Computed values

pyrochlore La2Sn2O7, shear strain of +2.25% between the [001] and [110] directions
functional: vdW-DF3-opt1
calculated E_g (direct): 2.856 eV
lab value: unstrained La2Sn2O7 (pyrochlore, Fd-3m): band gap = 4.3 eV

SNF in P-42_1c
functional: r²SCANh
calculated E_g (direct): 4.749 eV
median energy of optical transitions: 9.962 eV

CBrAs in R3m
functional: r²SCANh
calculated E_g (direct): 4.016 eV

Rb3KCu2P2 in Pm
functional: DD-PBE0
calculated E_g (direct): 2.049 eV

InAlPSb in P3m1
functional: DFT-r2SCAN
calculated E_g (direct): 0.428 eV

ordered In0.25Ga0.75P0.5Sb0.5 in Cmm2, uniaxial [100] strain of -1.5%
functional: DFT-HSE06
calculated E_g (direct): 0.471 eV

ordered Al2Sn0.5Si0.5Te in I-4, +1% biaxial strain parallel to (001)
functional: rev-vdW-DF2
calculated E_g (direct): 0.966 eV

SrCa4MgS6 in C2/m
functional: DFT-PBEsol
calculated E_g (direct): 2.954 eV